compound, theory, remark, "reaction energy E_rxn, non-interacting separate adsorbates [eV]"
the reaction Al(CH3)2Br* → Al(CH3)2* + Br* on Mo(321), rev-vdW-DF2, this method puts whole depositions too far uphill, -0.66
decomposition of surface-bound CCHCCHCH(C)O to surface-bound CCHCCCH(C)O and hydrogen adatom on Ru(10-15), RPBE//rev-vdW-DF2, not checked against measurements, 0.29